First-principles data

rev-vdW-DF2 predicts that an ordered monolayer of the amine C8H19N (R-NH2 → RNH2*, R = octyl) on unmodified GaN (101̄0) surface (grafting density 2.43 molecules/nm², 2 per simulation cell) (remark: this kind of calculation missed its lab check; such changes were mostly too negative; protons moved, so the layer isn't quite the equation's product) has a change in work function on coating (the step in the vacuum level, with no band bending) of -0.88 eV. TASK predicts that oxygen vacancy near the Al₂O₃/Ge(001) interface (Al₂O₃ on the top face of Ge(001), site bonded to 1 Al plus 2 Ge in the amorphous Al₂O₃, 0.4 Å from interface 1) (remark: one site in one model; one charge is only metastable; includes a wider rearrangement of the stack; the carrier is trapped on other atoms nearby; its rebonding leaves an atom further out short of a bond; not converged with the cell's size; the same calculation in HSE06 missed its lab check) has a transition level above valence band of Ge (0/-1) of 1.28 eV and a transition level above valence band of Ge (0/-2) of 0.88 eV. transition-state theory on ωB97M-V//r²SCAN+rVV10 gives the reaction C2H5* + H* → C2H6(g) (recombinative desorption) at two top atoms that face each other across a trough (In-C2H5 and P-H) on otherwise clean InP(110) (1.47 nm² cell) (remark: r2SCAN+rVV10 missed its lab check on barriers) a log10 of the rate constant of crossing the barrier in s⁻¹ (400 °C) of 2.9, a log10 of the rate constant of crossing the barrier in s⁻¹ (550 °C) of 4.7 and a log10 of the rate constant of crossing the barrier in s⁻¹ (700 °C) of 5.9. transition-state theory on rev-vdW-DF2//r²SCAN+rVV10 predicts that the reaction SiH3* → SiH2* + H* (further dissociation; following SiH3(NiPr2) → SiH3* + NiPr2*; the grafted Si is bonded to one O of the surface) on bare TiO₂(101) (anatase) (surface supercell of 1.16 nm²) (remark: not checked against measurements) has a log10 of the rate constant of crossing the barrier in s⁻¹ (100 °C) of 0.2, a log10 of the rate constant of crossing the barrier in s⁻¹ (200 °C) of 2.8, a log10 of the rate constant of crossing the barrier in s⁻¹ (300 °C) of 4.4 and a log10 of the rate constant of crossing the barrier in s⁻¹ (400 °C) of 5.6. PBEsol predicts that the band of the O-C stretch of CH3 bonded to O (mixed with the Hf-O stretch of O bonded to C and Hf; the higher in wavenumber of 2 such; one mode per cell) at the reacting site after the step O-Hf(OMe)3* + H2O → O-Hf(OH)(OMe)2* + MeOH (earlier: Hf(OMe)4 monomer binds at O-H and loses OMe as MeOH) on α-cristobalite SiO2(101) with 4.9 single silanols per nm² (1.6 nm² cell) (remark: such values missed their lab check in r2SCAN+rVV10; the product may have lower forms) has a harmonic wavenumber of 1211 cm-1. HSE06 ΔSCF on r²SCAN geometries predicts that a Ga atom (with a share of the trapped electrons; neighbours O at 1.89, 1.92 and 2.00 Å; nearest metal Zn at 2.60 Å; 1.37 Å from the defect) at an O vacancy holding one H (charge -1; as H on metal; the missing O was bonded to 2 Ga and 1 Zn; nearest metals Ga at 1.4 Å, Zn at 1.9 Å, Ga at 2.3 Å, Ga at 3.0 Å and Zn at 3.4 Å) in glassy InGaZnO₄ (remark: not checked against measurements; a learned potential made the glass; it may ionize in a larger cell; metals trap two of the electrons, and in HSE06 such forms are almost never as stable as charge +1; without the cell's charged background, about 0.2 eV higher per unit of positive charge) has a core-level Ga 2p binding-energy shift (relative to its element's mean in the defect-free film) of -1.05 eV. HSE06 on r²SCAN geometries predicts that an O atom (bonded to 1 In and 2 Ga; 3.06 Å from the defect) at interstitial H (charge -1; as H on metal; nearest metals Ga at 1.5 Å, Ga at 2.7 Å, Ga at 2.9 Å, In at 3.2 Å and Ga at 3.3 Å) in amorphous indium-gallium oxide (1:5 In:Ga) (remark: such values missed their lab check; a learned potential made the glass; usually not the lowest form at this charge; includes a lasting rearrangement of the glass) has a quadrupole coupling C_Q of ¹⁷O of 3.93 MHz. rev-vdW-DF2 predicts that F transfer from adsorbed NiF₂ to the Ni/Si-terminated NiSi(010) surface (unit cell with b < a < c) to give NiF* and F* (remark: this method missed its lab check) has an activation barrier from the adsorbed reactant of 0.08 eV. r²SCAN ΔSCF gives a hydroxyl's O at interstitial H (charge -1; with two electrons trapped on metals) in amorphous indium gallium zinc oxide with an atomic ratio of In:Ga:Zn = 1:4:1 (remark: a learned potential made the glass; some sites may ionize in a larger cell; some sites aren't minima in HSE06; most sites include a lasting rearrangement of the glass; most sites are probably less stable than at charge +1) a scatter (1σ) of the core-level O 1s binding-energy shift (over 34 sites) of 0.49 eV. r²SCAN-D4/SMD//B3LYP-D4 predicts that hydrolysis of the Ge–Si bond in the SiGe cluster model Ge(SiH₃)(OH)₂-SiH₃ by H2O in aqueous solution (pure water, 2 explicit water molecules added, direct adduct-free alternative to the lowest pathway identified) (remark: this method missed its lab check; ωB97M-V's barriers for Ge and SiGe are far above those from measured etch rates) has a Gibbs energy barrier at 25 °C (largest rise from the reactants or any minimum reached first) of 151.5 kJ/mol. HSE06 ΔSCF gives an O atom (bonded to 3 Al at 1.74 to 1.83 Å; 3.4 Å from the defect's centre; 1.4 Å into the amorphous Al2O3 from the interface at the N face (000-1) of GaN) at an N dangling bond (backed by three Ga) with O in place of the N (charge 0; 1.2 Å into the GaN from the interface at the N face (000-1) of GaN) in a stack of Al₂O₃/GaN(0001) (remark: atoms' shifts narrowly missed their lab check; one small model of the interface; the glass has partly ordered) a core-level O 1s binding-energy shift (relative to the same atom without the defect) of -0.07 eV. ωB97M(2) with measured sublimation enthalpies gives Mo(C₆H₆)₂(g) + 15 O₂(g) → Mo(s) + 12 CO₂(g) + 6 H₂O(g) (remark: the same calculation in ωB97M-V missed its lab check) a reaction enthalpy at 298 K of -65.85 eV. PBEsol on HSE06 geometries gives F on O's site next to a vacancy of Y in cubic Y2O3 in Ia-3 (charge -1, spin 1/2, on the Y site with 6 O at a mean 2.28 Å, about C1 symmetry, nucleus: Y with 6 O at 2.23 to 2.32 Å, 2.3 Å from the atom with the most spin) (remark: this charge is never the stable one) a net spin on the atom (in its Voronoi cell) of -0.007 electrons. r²SCAN+rVV10 + harmonic transition-state theory on rescaled r²SCAN geometries and vibrations gives F migration by the interstitial mechanism in Ti5Si3 in P63/mcm (in the fastest direction, along [001]) (remark: not checked against measurements) a log10 of the diffusivity in m²/s (100 °C) of -32.7, a log10 of the diffusivity in m²/s (400 °C) of -21.1, a log10 of the diffusivity in m²/s (800 °C) of -15.7, an activation energy of diffusion (Arrhenius slope at 400 °C) of 1.93 eV and a log10 of the diffusion prefactor D0 in m²/s (400 °C) of -6.7. r²SCAN gives an unsupported (112) film with a thickness of 0.66 nm, made of niobium phosphide (NbP) in I4₁md (6-atomic-layer slab, asymmetric termination, ordered F adsorption on the Nb-terminated top side at a coverage of 3.4 × 10¹⁴ atoms/cm²) (remark: magnetic here, unlike the bulk, perhaps spuriously) a height of F above the film's highest atom of 1.41 Å and a shortest distance from adsorbed F to Nb of 2.15 Å. LAK on r²SCAN geometries gives ZnSe:Al (F-43m, [Al] = 1.4×10²¹ cm⁻³, 6.25% of the Zn sublattice) (periodic neutral impurities, r2SCAN lattice of the undoped host, spin-orbit coupling neglected) (remark: the same calculation in HSE06 missed its lab check) a computed change in the band gap (undoped host with as many electrons in jellium) of -0.012 eV. LAK on r²SCAN geometries predicts that a Ga atom (neighbours O at 1.84, 1.85 and 1.87 Å; H at 1.62 Å; nearest metal Zn at 2.95 Å; 1.62 Å from the defect) at an O vacancy holding two H (charge 0; as two H on metals; the missing O was bonded to 2 Ga and 1 Zn; nearest metals Ga at 1.8 Å, Zn at 2.0 Å, Ga at 2.8 Å, Zn at 3.2 Å and Zn at 3.3 Å) in amorphous gallium-zinc oxide (1:5 Ga:Zn) (remark: such values missed their lab check; a learned potential made the glass; includes a lasting rearrangement of the glass) has a quadrupole coupling C_Q of ⁷¹Ga of -6.5 MHz and a field-gradient asymmetry η of 0.63. rev-vdW-DF2 gives Al(C₂H₅)₃ on Al-terminated Al₃Ta(110) with 8.6 preadsorbed CH₃O per nm² (A = 1.4 nm²) (remark: this method missed its lab check on clean surfaces; an adsorbed state may be short-lived; it may split as it lands; the layer has a lower arrangement that the search missed; it binds differently on the clean surface) a change in adsorption energy from the clean surface (positive if weaker) of 0.80 eV. HSE06 on r²SCAN geometries predicts that a Ga atom (bonded to 5 O at 1.90 to 1.96 Å) (the higher in coupling of 2 such) in amorphous Ga-Zn oxide (Ga:Zn = 5:1) (defect-free, quenched sample 4) (remark: such values missed their lab check; a learned potential made the glass) has a quadrupole coupling C_Q of ⁷¹Ga of 19.9 MHz. PBEsol predicts that a superlattice of alternating (111) layers of rock-salt MgO and CaO (repeat unit of 3 + 1 cation layers, cell fully relaxed in R3̄m, pseudocubic a, b, c from shortest to longest, fixed-cell monodomain response at 0 K) (remark: not checked against measurements; r2SCAN+rVV10 misses the rise in permittivity seen in real (Be,Mg)O films) has a mean static permittivity of 12.1, a static permittivity normal to the layers of 12.1, a static permittivity along a of 12.1, a static permittivity along b of 12.1 and a static permittivity along c of 12.1. r²SCAN+rVV10//rev-vdW-DF2 predicts that dissociation of adsorbed Si₂H₆ into 2 SiH₃* on Si-terminated NbSi₂(101̄2) precovered with 7.8 CH₃O nm⁻² (A = 1.53 nm²) (remark: the same calculation in rev-vdW-DF2 missed its lab check on clean surfaces' barriers; the surface itself rearranges; the layer rearranges into a higher form than its reference, and a lower one may exist; the barrier may be too low, as DFT didn't follow the whole path) has a reverse activation barrier from the separately adsorbed products of 2.85 eV. transition-state theory on RPBE gives Au adatom at a close-packed Ni(100) step (remark: the same calculation in r2SCAN+rVV10 missed its lab check on barriers; the prefactor is assumed, and may be tenfold off) a rate per path of descending the step by exchange (25 °C) of 3.9e-05 s⁻¹, a rate per path of descending the step by exchange (100 °C) of 0.085 s⁻¹, a rate per path of descending the step by exchange (250 °C) of 550 s⁻¹ and a rate per path of descending the step by exchange (400 °C) of 71000 s⁻¹. r²SCAN+rVV10 gives the reaction In-O + HBr → In-Br + H-O of one molecule with one In-O bond in In₂O₃ with an amorphous structure (reaction product at a typical 2.19 Å bond, attacked In 6-fold coordinated by O, leaving O bound to 4 In at 97°, 98° and 99° to the bond) (remark: a learned potential made the glass; other bonds change too; the molecule falls apart with no barrier) a Bader charge of the attacked In of 1.84 e, a Bader charge of the leaving O of -1.28 e, a Bader charge of the molecule's Br of -0.61 e and a Bader charge of the transferred H of 0.64 e. HSE06 gives interstitial W in HfSiO4 in I41/amd (with the pure elements as reservoirs) (remark: a lower state may be missing; a hybrid suits this metal reservoir poorly; not checked against measurements) a formation energy with Fermi level at valence band top (charge +4) of -5.83 eV. r²SCAN on r²SCAN+rVV10 geometries predicts that an unsupported (101) nanosheet comprising 6 cationic layers of t-Hf₀.₅Zr₀.₅O₂ (P42/nmc) (indexed on a 3.6 × 3.6 × 5.2 Å cell, Hf and Zr in alternate planes, with 2 H2O taken up on each face, doped with 1 Sr for Hf and 1 O vacancy per 45 Å² cell, dopants in the outermost cation layer at the face with the higher vacuum level before doping) (remark: the same calculation in r2SCAN+rVV10 missed its lab check) has a segregation energy from the film's middle (negative if favorable) of -1.475 eV per Sr. r²SCAN+rVV10 gives free-standing α-Al₂O₃ in the corundum structure (R3̄c, (0001) slab, thickness = 7 cation layers) (Miller indices w.r.t. a = 4.8, b = 4.8, c = 13.0 Å, 2 by 2 supercell, clean, 1 In_Al per 78 Å², dopants in the middle of the film) (remark: not checked against measurements) a mean effective coordination number of In of 5.7, a mean bond length of In of 2.072 Å, a mean Bader charge of In of 1.97 e and a mean change in the bond vectors far from the dopants of 0.01 Å. r²SCAN on HSE06 geometries gives Pt_Al in corundum (alumina) (charge -1, spin 1, about C3 symmetry, nucleus: Pt with 6 O at 2.09 to 2.22 Å, part of the defect and with the most spin) (remark: transition-metal guests' couplings missed their lab check; much of the isotropic part may be the PAW potential's error; the orbital term is left out, and may be large; in a test radical the isotropic part was over 25% off the all-electron value) an isotropic ¹⁹⁵Pt hyperfine coupling a of -1204 MHz. HSE06-D3(BJ)//r²SCAN+rVV10 predicts that the etch step *Al + *NH + HCl(g) + H2O(g) → *Al-Cl + *NH-H + H2O(g) (HCl splitting its H-Cl bond over Al and NH, with H2O as the proton's relay) on AlN(10-10), with one OH on each top Al and one H on each top N (0.93 nm² cell) (remark: not checked against measurements; a higher saddle may lie on the way; a lower path may exist; the saddle covers only a later part of the step; the saddle covers only part of the step; the surface is metastable, as it has a lower form) has a reverse barrier (from the adsorbed products) of 0.21 eV. rev-vdW-DF2 gives the reaction AlH2(Cp)* → AlH(Cp)* + H* on Al-terminated Ni2Al3(10-11) (remark: this method missed its lab check) an energy of the transition state relative to the gas-phase reactant of -1.81 eV. HSE06 predicts that an O vacancy with added H and F near the interface of orthorhombic Hf0.5Zr0.5O2(100) on amorphous SiO2 (depth into orthorhombic Hf₀.₅Zr₀.₅O₂ from interface 1: 0.7 Å) (remark: one site in one model) has a net spin moment (charge state +2) of 0.00 μB. RPBE at r²SCAN's lattice gives a Hᵢ-Hᵢ pair in cubic gallium phosphide (0 charge state, point group D2d) a bond length H-H (at the defect, 64-site cell, one k-point) of 0.755 Å. r²SCAN predicts that Ga at the coincidence interface of Mo(110) with bcc Ta(110) (substituting on the most open Mo site, one solute atom per 0.63 nm², matched at 9:8 surface cells, rotated by 19.5°, Ta strained by 1.1% and 1.1%) (remark: not checked against measurements; an idealized interface, with no sites tried inside the Ta; an atom of the conductor has entered the other material) has a segregation energy from a substitutional site in bulk Mo (negative if bound) of -0.46 eV.